DFT-PBEsol gives Fe3SnAl2 (space group P4/mmm) an average volume per atom of 12.5 Å3/atom.
DFT-PBEsol predicts that Mn4BC (space group I422) has an incompressibility of 351 GPa.
DFT-r2SCAN gives Nb11Ni (space group Immm, orthorhombic) an average volume per atom of 17.4 Å3/atom.
DFT-r2SCAN predicts that CrB2 (space group R-3m) has an electronic density of states near the Fermi level (within about 0.2 eV) of 0.369 states/eV per atom.
PBEsol+D3 gives CsKSn2O3 (space group C2, monoclinic) an effective mass of electrons of 0.67 m_e.
DFT-HSE06 gives MgCdZn2S4 (space group P-42m, tetragonal) a min. optical phonon freq. at Γ (imag. as negative) of 73.11 cm^-1.
DFT-HSE06 predicts that Rb2CrCl4 (rubidium tetrachlorochromate(II)) (space group I4/mmm, tetragonal) has a net spin moment of 0.57 μ_B/atom.
PET-MAD-S 1.6 (machine-learned potential) gives Ta3W2Ru (space group P3m1) a GH of 85.23 GPa, a Hill-averaged Young's modulus of 224.8 GPa, a C11 of 315.9 GPa, a C12 of 151.4 GPa, a C13 of 148.1 GPa and a C33 of 338.1 GPa.